Q: What does TASK give for RbLiPtF6 (space group P312)?
A: The theoretical minimum vertical band gap is 3.508 eV.

Q: What does MN12-SX give for AgBr6Cs2Cu (space group No. 139) ((001) plane strained biaxially by +3%, remaining dimensions unchanged)?
A: The theoretical minimum vertical band gap is 0.719 eV.

Task: estimate the DFT (LDA) result for Ba2MgSeO6 (space group Fm-3m) (-2.4% biaxial strain in the (001) plane).
Answer: theoretical minimum vertical band gap 1.038 eV

Task: estimate the DFT-HSE06 result for CdPb2S5Sn2 (space group No. 166).
Answer: theoretical minimum vertical band gap 0.664 eV

Task: estimate the DFT-HSE06 result for BrCaO6Rh (space group No. 149) ((0001) plane strained biaxially by +2.4%, remaining dimensions unchanged).
Answer: theoretical minimum vertical band gap 2.658 eV, strain energy 16.19 meV atom⁻¹ and ⟨σ∥⟩ (tension positive) 8.964 GPa

Task: estimate the DFT-HSE06 result for AgO2Rb5Te (space group No. 123).
Answer: theoretical minimum vertical band gap 2.429 eV

Q: What does DFT-HSE06 give for AuScTe2 (space group No. 122)?
A: The theoretical minimum vertical band gap is 2.066 eV.

Task: estimate the r2SCANh result for CrF6 (chromium(VI) fluoride) (space group No. 148) (biaxially strained by +1.5% in the (11-20) plane).
Answer: theoretical minimum vertical band gap 2.777 eV

Q: What does DFT-HSE06 give for Cu2ZnGeTe4 (space group I-42m)?
A: The theoretical minimum vertical band gap is 0.499 eV.

Task: estimate the GW (G0W0@HSE06) result for AlCr (space group No. 227) (biaxially strained by -1.5% in the (110) plane).
Answer: theoretical minimum vertical band gap 1.380 eV

Q: What does DFT-r2SCAN give for MgSn3PbSe5 (space group Cm) (+1% uniaxial strain along [001])?
A: The theoretical minimum vertical band gap is 0.782 eV.

Task: estimate the DFT-PBEsol result for MgZn4Se4Te (space group Imm2) (-3.6% biaxial strain in the (001) plane, other dimensions held).
Answer: theoretical minimum vertical band gap 1.287 eV

Q: What does HSE06@PBE give for C6Si5Sn (space group No. 146)?
A: The theoretical minimum vertical band gap is 3.581 eV.

Q: What does DFT-PBEsol give for CsSbSn (space group No. 186)?
A: The theoretical minimum vertical band gap is 0.423 eV.

Q: What does DFT-r2SCAN give for InN4Sc3 (space group No. 15) ((001) plane strained biaxially by +3%, remaining dimensions unchanged)?
A: The theoretical minimum vertical band gap is 1.398 eV.

Q: What does DFT-HSE06 give for y-YPS (biaxially strained by +0.5% in the (010) plane)?
A: The theoretical minimum vertical band gap is 7.151 eV.